Calculated properties

crystal  symmetry  functional  calculated band-gap energy [eV]
trigonal Al2Si2P3Br3  P31m, trigonal  LDA  2.1